Simulation summary

polar orthorhombic (Pca21) HfO₂ with Gd on 12.5% of the cation sites and compensating vacancies on 3.12% of the O sites, (001)-oriented film at -2% epitaxial strain, biaxial, one Hf₂₈Gd₄O₆₂ special quasirandom structure, uniform switching through the Pbcm phase, oxygen ions passing through the cation planes | DFT-LDA (remark: not checked against measurements) | barrier height for polarization switching: 185.5 meV per formula unit | energy difference between the reversed and initial states at fixed dopant positions: 25.1 meV per formula unit | spontaneous polarization P_s (half the switched charge along c): 72.9 μC/cm²
(1̄11) surface of monoclinic HfO₂, hydroxylated with 2.3 terminal and 2.3 bridging OH groups per nm², after exchange of OH for F at 4.6 per nm², recoil ejection of HfF from the surface, Hf at z_top − 1.19 Å (z_top = highest atom), HfF kicked as one unit along the outward normal with its shared ligands, bonded to the surface via 5 Hf-O, 1 Hf-F and 1 F-Hf, A = 1.31 nm², T = 0 K | r2SCAN molecular dynamics (remark: not checked against measurements) | outward E_kin of HfF₂O after escape (estimate for 20.61 eV recoil): 0.82 eV | outward E_kin of HfF₂O after escape (estimate for 24.4 eV recoil): 2.70 eV | outward E_kin of HfF₂O after escape (estimate for 27.75 eV recoil): 4.53 eV | outward E_kin of HfF₂ after escape (estimate for 31.39 eV recoil): 5.57 eV